First-principles data

a 6-atom Cu cluster on bare monoclinic ZrO2(-111), unreacted with the surface by rev-vdW-DF2 (remark: the same calculation in r2SCAN+rVV10 missed its lab check) → energy of the heaped or upright form less the flat-lying form 0.39 eV
low-density amorphous InGaZnO4 (5.53 g/cm³), O atom (bonded to 1 In, 1 Ga and 1 Zn at 1.79 to 2.16 Å), defect-free, quenched sample 6 by r2SCAN (remark: such values missed their lab check; a learned potential made the glass) → nuclear quadrupole coupling constant C_Q of ¹⁷O -5.36 MHz, quadrupole asymmetry parameter η 0.80
the gas-phase dissociative ionization e⁻ + Si(NHSiMe3) → Si + NHSiMe3⁺ (rearranged) + 2 e⁻ by B2GP-PLYP-D3(BJ)//ωB97X-D3(BJ) (remark: not checked against measurements) → thermodynamic threshold energy at 0 K 10.20 eV
second intermediate in the aqueous cleavage of the Si-Si bond of Si(OH)-Si under the dimer of a nine-atom cage cut from Si(100) and capped with H (a cluster model of silicon) by HF2⁻, 3 further explicit waters, etchant at 1 mol/L, associative path; at this point: with the bond broken and a new group on the center by ωB97M-V/SMD//B3LYP-D4 → partial charge on the central Si from IAO population analysis 1.16 e, IAO partial charge of the leaving silicon atom -0.30 e, new-bond Si–F Wiberg index 0.61
pair of neutral Br and Lu atoms in vacuum, lowest electronic state found, classical scattering by the repulsive part of the potential, by centre-of-mass energy by scalar-relativistic LDA (remark: not checked against measurements) → cross section for momentum transfer at an energy of 100 eV 4.85 Å², cross section for momentum transfer at an energy of 300 eV 3.07 Å², cross section for momentum transfer at an energy of 1000 eV 1.72 Å², cross section for momentum transfer at an energy of 3000 eV 0.961 Å²
4-atom W cluster on the TiN(111) surface terminated with a monolayer of O substituting for the next N layer, lowest form found, unreacted with the surface by RPBE (remark: the same calculation in r2SCAN+rVV10 missed its lab check; an idealized termination) → binding energy per atom relative to isolated adatoms (positive = bound) 1.00 eV, formation energy per metal atom (reference: bulk metal) 3.13 eV, E_bind per atom, free-atom reference (positive = stable) 4.53 eV
otherwise H-covered 4H-SiC(000-1) with bilayer steps, band of the bend of CH bonded to three Si (2 modes per cell) at the reacting site after the step SiH4(g) → SiH3* + H* (at an atom of a step's edge and the lower terrace's nearest (bare Si and bare C); with very narrow terraces), 2.6 nm² cell by rev-vdW-DF2 (remark: the product may have lower forms) → intensity-weighted centroid of the harmonic frequencies 939 cm⁻¹
W_2 on α-cristobalite SiO2(101) with 4.9 Cl/nm², unreacted with the surface by rev-vdW-DF2 (remark: the same calculation in r2SCAN+rVV10 missed its lab check; rests on an intact structure that is metastable against reacting with the surface) → energy of the heaped or upright form less the flat-lying form 0.06 eV
amorphous In-Ga-Zn oxide (In:Ga:Zn = 4:1:1), Zn atom (bonded to 5 O at 1.90 to 2.48 Å), defect-free, quenched sample 4 by HSE06 on r2SCAN geometries (remark: such values missed their lab check; a learned potential made the glass) → nuclear quadrupole coupling constant C_Q of ⁶⁷Zn 39.7 MHz
Mo(NH2)F5* → Mo(NH2)F4* + F* on the Mo/N-terminated β-Mo2N(001) surface by RPBE//rev-vdW-DF2 → activation barrier relative to the adsorbed reactant 0.67 eV
H2O* + F* → HF* + OH* on Mo(111) by harmonic transition-state theory on rev-vdW-DF2 (remark: this method missed its lab check on barriers) → log10(k_rev/s⁻¹) at 300 °C, per site at unit coverages 11.2
unsupported defect-free hexagonal BL SiO2 carrying a single krypton atom, in its physisorption well by HSE06-D3(BJ) on r2SCAN+rVV10 geometries → calculated zone-center energy gap in a periodic sheet of 84 atoms 7.34 eV
orthorhombic yttrium monosilicide (space group Cmcm, #63), 0.2 at.% excess Y by r2SCAN + dilute-defect thermodynamics (remark: this method missed its lab check on diffusion in compounds; a lower path may exist) → total effective activation energy Qc for diffusion parallel to the c axis by the Si antisite/vacancy defect pair at 300 °C, sum of formation and migration terms 11.37 eV, effective activation energy for divacancy-mediated diffusion along the c axis at 300 °C (formation + migration) 4.91 eV, Q_eff (Si interstitial, ∥ c, 300 °C), formation plus migration 5.74 eV
hexagonal Al3LuNi2 (space group P6/mmm, #191), r2SCAN structure by LAK + Boltzmann transport with a constant mean free path (remark: not checked against measurements) → three-axis-averaged transverse orbital Δρ/ρ(0) at Bℓ = 100 T nm (ℓ the mean free path) 5.3 %, three-axis-averaged transverse orbital Δρ/ρ(0) at Bℓ = 1000 T nm (ℓ the mean free path) 100 %, orbital contribution to the longitudinal magnetoresistance at Bλ = 100 T nm, averaged over x, y and z 2.3 %, orbital contribution to the longitudinal magnetoresistance at Bλ = 1000 T nm, averaged over x, y and z 29 %
gaseous MeCN, name: acetonitrile by r2SCAN-D4//ωB97X-D3(BJ) (remark: this method's mean absolute error is over its lab check's limit) → vertical ionization energy 12.13 eV
bare Co(0001) substrate, ordered monolayer of the phosphonic acid C4H11O3P (R-PO(OH)2 → RPO3* + H2, R = butyl), 4.76 molecules per nm², 1 per cell by r2SCAN+rVV10 on rev-vdW-DF2 geometries (remark: not checked against measurements) → per-molecule reaction energy ΔEr (from the uncoated surface and gaseous reactant, ΔEr < 0 favorable) -2.19 eV, substrate workfunction (WF) before SAM deposition 5.12 eV
CH3C(C)CHC(CH)CH3* + O* → CH3C(C)CHC(C)CH3* + OH* on Ru(0001) by RPBE//rev-vdW-DF2 → activation barrier with respect to the separately adsorbed reactants 1.39 eV
reaction Nb(CH3)3Cl2(g) + 3 SiH4(g) → NbSi2(s) + SiCl2(g) + 9/2 H2(g) + 3 CH4(g) by ωB97M-V with measured sublimation enthalpies and rev-vdW-DF2's formation energy of the solid (remark: this method missed its lab check) → heat of reaction at 298 K (ΔH) -4.07 eV
a single Si adatom on bare C54-TiSi2(001) by transition-state theory on rev-vdW-DF2 with r2SCAN+rVV10's prefactor (remark: the same calculation in r2SCAN+rVV10 missed its lab check on barriers; the thin slab distorts; the surface is metastable, as it has a lower form) → jump rate per path along the easiest diffusion direction at 25 °C 0.0027 s⁻¹, jump rate per path along the easiest diffusion direction at 100 °C 3.2 s⁻¹, jump rate per path along the easiest diffusion direction at 250 °C 10000 s⁻¹, jump rate per path along the easiest diffusion direction at 400 °C 910000 s⁻¹
the gas-phase reaction Mo(MeCp)(CO)(NO) + cyclo[NHSiH2NHSiH2] → MoH(cyclo[NSiH2NHSiH2])(MeCp)(CO)(NO), second reactant: a molecular model of a silazane ring of two Si; surface modeled: silicon nitride by transition-state theory with Eckart tunneling on r2SCAN-D4//ωB97X-D3(BJ) (remark: not checked against measurements; a structure keeps a stray imaginary mode; overstated, as the saddle lies below the reactants; the pair may be trapped as a complex) → log10 k_HPL at 100 °C (k in cm³/molecule/s) -10.0, log10 k_HPL at 200 °C (k in cm³/molecule/s) -11.0, log10 k_HPL at 300 °C (k in cm³/molecule/s) -11.7, log10 k_HPL at 400 °C (k in cm³/molecule/s) -12.2
gas-phase reaction WEt6 → WEt5 + Et by a collision-limit estimate on r2SCAN-D4//PBE0-D3(BJ) (remark: not checked against measurements; at the collision or kT/h limit) → log10 of the upper-bound first-order rate constant (s⁻¹) in the high-pressure limit at 400 °C 13.1
electron-induced dipolar dissociation of gaseous HfS2 into S⁻ and HfS⁺ by r2SCAN-D4//ωB97X-D3(BJ) (remark: not checked against measurements) → thermodynamic threshold energy at 0 K 10.30 eV
dissociative electron capture by gaseous ScCl2 to give ScCl⁻ and atomic chlorine by B2GP-PLYP-D3(BJ)//ωB97X-D3(BJ) (remark: not checked against measurements) → thermodynamic threshold energy at 0 K 3.84 eV
polar orthorhombic (Pca21) ZrO2 with Ce on 25% of the cation sites, stress-free, one quasi-random Zr24Ce8O64 cell, single domain, axis 1 the long one and 3 along the polarization as counted from fluorite by r2SCAN (remark: not checked against measurements; the polar phase is strongly distorted) → C44 69 GPa, C55 58 GPa, C66 86 GPa